Computed values

## intermetallic HfTaNb₄ (space group P2/m)
r²SCAN results
cell volume per atom: 18.7 Å³/atom

## ordered Na₀.₂₅Li₀.₇₅BO₂ (space group P1)
r²SCAN results
magnetic moment: 0.00 Bohr magnetons per atom

## AgCd2NbF6 (space group R-3), no spin
vdW-DF3-opt2 results
volumetric mass density: 5.74 g/cc
DOS(EF): 0.089 per eV per atom

## rubidium lithium iridium hydride Rb₂LiIrH₆ (space group Fm3̄m)
r²SCAN+rVV10 results
magnetic moment: 0.00 Bohr magnetons per atom

## Ba4N7 (space group P-1)
r²SCAN+rVV10 results
volumetric mass density: 4.96 g/cc
atomization energy per atom: 4.54 eV per atom
DOS(EF): 0.172 per eV per atom

## sodium bismuth hydride Na₅Bi₂H (space group Immm)
r²SCAN results
magnetic moment: 0.00 Bohr magnetons per atom

## cubic perovskite LiBaF₃
r²SCAN+rVV10 results
formation energy: -3.85 eV per atom

## BaHI (space group P4/nmm)
DD-r²SCANH with spin-orbit coupling results
calculated VBM–CBM gap: 4.34 eV

## orthorhombic YCoO₃
r²SCAN+U results
magnetic moment: 0.00 Bohr magnetons per atom

## intermetallic YNi₂ (space group Fd3̄m)
r²SCAN results
spectral width of the hyperbolic region: 0.00 eV
chroma C*: 8
L*: 83
a* (redness/greenness): -1
color coordinate b*: 8
minimum plasma frequency over polarization directions: 3.02 eV

## potassium strontium chloride K₂SrCl₄ (space group I4̄2d)
r²SCAN+rVV10 results
lowest optical phonon frequency: 62 cm^-1
highest phonon frequency: 238 cm^-1

## cadmium chromium oxide CdCrO₄ (space group Cmcm)
G0W0 with spin-orbit coupling results
calculated VBM–CBM gap: 4.14 eV

## intermetallic LiMgZnGa (space group F4̄3m)
r²SCAN results
magnetic moment: 0.00 Bohr magnetons per atom

## cesium palladium silicide Cs₂Pd₃Si₃ (space group C2)
r²SCAN+rVV10, from the Fermi surface results
direction-averaged plasma frequency: 1.17 eV

## copper cadmium iodide CuCd₂I₅ (space group P2₁/m)
r²SCAN+rVV10 results
formation energy: -0.57 eV per atom

## In2PH4I3 (space group P3m1)
rev-vdW-DF2 results
cell volume per atom: 24.5 Å³/atom

## NaOCN (space group R3m)
HSE results
calculated VBM–CBM gap: 5.96 eV

## ordered In₀.₂₅Al₀.₇₅BO₃ (space group R32)
r²SCAN results
formation energy: -2.79 eV per atom

## copper cadmium gallium telluride CuCd₂GaTe₄ (space group I4̄2m)
HSE results
calculated VBM–CBM gap: 1.34 eV

## CrSCl (space group Pmmn)
r²SCAN+rVV10 results
m*_DOS,e: 2.71 m0
lightest principal electron mass: 0.19 m0
effective electron mass mn* in the direction of largest mass: 39.06 m0
energy separation to the next conduction band at the CBM: 0.10 eV
m*_DOS,h: 0.78 m0
mh* along the lightest direction: 0.42 m0

## Cd₂SeCl₂ (space group P3̄m1)
HSE results
calculated direct gap Eg^dir: 2.26 eV

## La6Ge2I7 (space group C2/m)
r²SCAN+rVV10 results
volumetric mass density: 5.44 g/cc
ΔE vs. competing phases: 8 meV atom⁻¹
atomization energy per atom: 4.45 eV per atom
DOS(EF): 0.34 per eV per atom

## HfTiCH2 (space group P3m1)
r²SCAN results
cell volume per atom: 9.3 Å³/atom

## SbF₃ (space group Ama2)
rev-vdW-DF2 results
magnetic moment: 0.00 Bohr magnetons per atom